{"compound": "Cd4PbS3Te2", "space_group": "Cm", "method": "MACE-MPA-0 (machine-learned potential)", "mean atomic volume [Å³ per atom]": 32}
{"compound": "BaSiO3", "space_group": "P212121", "method": "r2SCAN", "median ħω of optical transitions [eV]": 11.95}